Simulation summary

La<sub>3</sub>Co<sub>2</sub>Ge<sub>4</sub> (space group C2/m)
functional: r²SCAN+SOC
near-Fermi-level density of states (DOS, window half-width ≈ 0.4 eV): 0.596 states/eV per atom

La5AuSn2 (space group Pbam), Sb substituting for Sn, 12.5% Sb
functional: r2SCAN
near-Fermi-level density of states (DOS, window half-width ≈ 0.4 eV): 0.929 states/eV per atom

Y<sub>2</sub>SbTe (space group R-3m), neutral antisite Te on the Sb sublattice (Te<sub>Sb</sub>), supercell of 28 atoms
functional: MS-B86bl
near-Fermi-level density of states (DOS, window half-width ≈ 0.4 eV): 0.398 states/eV per atom

Rh<sub>3</sub>Sn (space group Pm-3m), Zn on the Sn site (Zn<sub>Sn</sub>), 25% Zn doping
functional: rMS-RPBEl
near-Fermi-level density of states (DOS, window half-width ≈ 0.4 eV): 1.048 states/eV per atom

Pd<sub>25</sub>Ge<sub>9</sub> (space group P-3)
functional: r²SCAN+SOC
near-Fermi-level density of states (DOS, window half-width ≈ 0.4 eV): 0.414 states/eV per atom

W<sub>2</sub>Mo<sub>2</sub>GeSi<sub>7</sub> (space group P4mm), neutral antisite W on the Mo sublattice (W<sub>Mo</sub>) (next to 1 Ge and 9 Si), supercell of 48 atoms
functional: HSE06
near-Fermi-level density of states (DOS, window half-width ≈ 0.4 eV): 0.074 states/eV per atom

MgPd<sub>4</sub>As<sub>2</sub> (space group P1)
functional: PBEsol
near-Fermi-level density of states (DOS, window half-width ≈ 0.4 eV): 0.402 states/eV per atom

1T-vanadium(IV) selenide, N on the Se site (N<sub>Se</sub>), substituted fraction x = 1/18
functional: HSE06+D3(BJ)
near-Fermi-level density of states (DOS, window half-width ≈ 0.4 eV): 0.210 states/eV per atom
degree of spin polarisation around E<sub>F</sub>: 48.46 %
total magnetization of the cell: 9.007 Bohr magnetons
maximum site-projected spin moment: 1.375 Bohr magnetons

ordered FeS<sub>0.5</sub>Se<sub>0.5</sub> (space group P4mm)
functional: r²SCAN-L
near-Fermi-level density of states (DOS, window half-width ≈ 0.4 eV): 0.688 states/eV per atom

CoAu2Cu3Sn6 (space group P3m1), neutral Sn vacancy (site 3 of 6), 36-atom cell
functional: HISS
near-Fermi-level density of states (DOS, window half-width ≈ 0.4 eV): 0.320 states/eV per atom

Si<sub>6</sub>GeSn<sub>5</sub> (space group Cm), neutral antisite Ge on the Si sublattice (Ge<sub>Si</sub>) (site 3 of 6), supercell of 36 atoms
functional: PBEsol
near-Fermi-level density of states (DOS, window half-width ≈ 0.4 eV): 0.133 states/eV per atom

TaRuCoAl (space group F-43m), Ga on the Al site (Ga<sub>Al</sub>), substituted fraction x = 1/8
functional: HSE06
near-Fermi-level density of states (DOS, window half-width ≈ 0.4 eV): 0.257 states/eV per atom
degree of spin polarisation around E<sub>F</sub>: 99.07 %
total magnetization of the cell: 8 Bohr magnetons
maximum site-projected spin moment: 1.527 Bohr magnetons

LaPd<sub>6</sub>Cu<sub>6</sub> (space group C2/m), neutral interstitial N atom (N<sub>i</sub>), supercell of 26 atoms
functional: PBEsol
near-Fermi-level density of states (DOS, window half-width ≈ 0.4 eV): 0.443 states/eV per atom

Sc<sub>5</sub>Al<sub>3</sub> (space group C2/m), Ga on the Al site (Ga<sub>Al</sub>) (next to 12 Sc), substituted fraction x = 1/12
functional: r2SCAN
near-Fermi-level density of states (DOS, window half-width ≈ 0.4 eV): 0.932 states/eV per atom

Hf5Se9Te (space group P3m1), Cl substituting for Se (site 1 of 9), 1 in 27
functional: HSE06+D3(BJ)
near-Fermi-level density of states (DOS, window half-width ≈ 0.4 eV): 0.181 states/eV per atom

SrYPb6 (space group Fm-3m), Sn substituting for Pb, 1 in 24
functional: LAK
remark: doubtful
near-Fermi-level density of states (DOS, window half-width ≈ 0.4 eV): 0.414 states/eV per atom